Calculated properties

AlCr2V3 (P4/mmm); DFT-LDA; DOS near EF (about ±0.4 eV) 0.911 states/eV per atom
pyrochlore Ir2Y2O7; r²SCAN; DOS near EF (about ±0.4 eV) 0.414 states/eV per atom